## AuCuGa4 (P4/mmm)
DFT-PBEsol results
density of electronic states g(E) within roughly 0.2 eV on either side of the Fermi level: 0.297 states/eV per atom
unscreened plasma energy averaged over polarisation directions: 7.268 eV
bare in-plane plasma frequency ωp,ab: 7.522 eV
free-carrier plasma energy in the c direction: 6.731 eV
product of resistivity and electron mean free path, averaged over directions: 10.72 10⁻¹⁶ Ω m²
bulk resistivity × MFP, basal plane: 10.20 10⁻¹⁶ Ω m²

## TiNb2WN4 (Pmm2)
DFT-HSE06 results
density of electronic states g(E) within roughly 0.2 eV on either side of the Fermi level: 0.109 states/eV per atom

## WNi₃Ga₂ (P4/mmm, No. 123)
DFT-PBEsol results
density of electronic states g(E) within roughly 0.2 eV on either side of the Fermi level: 0.623 states/eV per atom
shear modulus (VRH average): 73.84 GPa
E_VRH: 198.1 GPa
C11: 297.2 GPa
C12: 156.8 GPa
C13: 187.2 GPa

## NiCu₃In₂ (P3̄m1, No. 164), +1.2% (101̄0) biaxial strain
LDA (VWN) results
density of electronic states g(E) within roughly 0.2 eV on either side of the Fermi level: 0.306 states/eV per atom

## CuAu₂AgIn (P3m1, No. 156)
DFT-r2SCAN results
density of electronic states g(E) within roughly 0.2 eV on either side of the Fermi level: 0.276 states/eV per atom

## Ga₃AlN₃Sb (Amm2, No. 38)
WC results
density of electronic states g(E) within roughly 0.2 eV on either side of the Fermi level: 0.156 states/eV per atom

## TaCuGe (P6₃/mmc, No. 194)
DFT-r2SCAN results
density of electronic states g(E) within roughly 0.2 eV on either side of the Fermi level: 0.656 states/eV per atom
unscreened plasma energy averaged over polarisation directions: 4.280 eV
bare in-plane plasma frequency ωp,ab: 3.506 eV
free-carrier plasma energy in the c direction: 5.511 eV
product of resistivity and electron mean free path, averaged over directions: 12.09 10⁻¹⁶ Ω m²
bulk resistivity × MFP, basal plane: 15.04 10⁻¹⁶ Ω m²

## In3Se2S2 (C2/m), -4.5% biaxial strain in the (001) plane, other dimensions held
SG4 results
density of electronic states g(E) within roughly 0.2 eV on either side of the Fermi level: 0.177 states/eV per atom